Computed values

| Formula | Symmetry | System | experiment | Theory | net magnetization [μ_B/atom] |
|---|---|---|---|---|---|
| cubic KEuHfNbO6 | F-43m, no. 216 | - | - | HSEsol | 0.70 |
| MnFeNi6 | P4/mmm | - | - | WC | 1.26 |
| tetragonal CoNi3 | I4/mmm, no. 139 | uniaxial strain ∥ [001]: +3% | unstrained Co0.25Ni0.75 (alloy, fcc, Fm-3m): saturation moment per atom = 0.876 μB (298 K) | DFT-LDA | 0.85 |
| monoclinic Cd2Cr4O9F2 | C2/m, no. 12 | - | - | PBE+U | 0.47 |